| Formula | Symmetry | Case | Functional | Result |
|---|---|---|---|---|
| HfSnO3 | R-3, #148 | - | GW (G0W0@PBEsol) | calculated band gap 3.50 eV |
| strontium aluminum niobate (Sr2AlNbO6) | P4/mmm, #123 | +1.5% uniaxial deformation along [100] | DFT (PBE) | volume 12.4 Å³ per atom |